Calculations on Cs3C8 (space group P-6m2, No. 187) with r2SCAN+rVV10 yield a ΔHf of -0.05 eV atom⁻¹.